Q: What does PET-OMat-S (machine-learned potential) give for a neutral C vacancy defect (Vac_C) in AlCTi2 MAX phase (space group P63/mmc, hexagonal) (32-site supercell, all Δμ = 0 relative to the elemental phases)?
A: The defect formation energy is 2.95 eV.

Task: estimate the r²SCAN result for neutral antisite Cd on the Sc sublattice (Cd_Sc) (site 2 of 2) in hexagonal CdInSc6 (space group P-6m2, hexagonal) (24-site supercell, all Δμ = 0 relative to the elemental phases) (remark: doubtful: it includes the strain energy of another functional's geometry).
Answer: defect formation energy -0.22 eV

Task: estimate the LDA result for a neutral Mo vacancy defect (Vac_Mo) in hexagonal C3Mo2W (space group P-6m2, hexagonal) (24-site supercell, all Δμ = 0 relative to the elemental phases) (remark: doubtful: it includes the strain energy of another functional's geometry).
Answer: defect formation energy 6.59 eV

Q: What does PBE give for a neutral Sn vacancy defect (Vac_Sn) in hexagonal Ni3Sn (space group P63/mmc, hexagonal) (supercell size: 24 atoms, chemical potential limit: Ni-rich)?
A: The defect formation energy is 2.36 eV.

Task: estimate the LDA result for a neutral Si vacancy defect (Vac_Si) (next to 1 Mo, 5 Si and 4 W) in orthorhombic MoSi6W2 (space group Fmmm, orthorhombic) (27-site supercell, all Δμ = 0 relative to the elemental phases) (remark: doubtful: it includes the strain energy of another functional's geometry).
Answer: defect formation energy 3.26 eV

Q: What does optB88-vdW give for a neutral O vacancy defect (Vac_O) (next to 1 Cu and 1 Li) in orthorhombic CuLa4LiO8 (space group Cmmm, orthorhombic) (28-site supercell, all Δμ = 0 relative to the elemental phases) (remark: doubtful: it includes the strain energy of another functional's geometry)?
A: The defect formation energy is 2.83 eV.

Q: What does SevenNet-0 (machine-learned potential) give for a neutral Cu interstitial in Y2O2Se (space group P-3m1) (30-atom cell, from the pure elements)?
A: The defect formation energy is 1.70 eV.

Q: What does MACE-MPA-0 (machine-learned potential) give for a neutral Ge vacancy (site 1 of 2) in CuGaGe2O6 (space group R3) (40-atom cell, from the pure elements)?
A: The defect formation energy is 1.45 eV.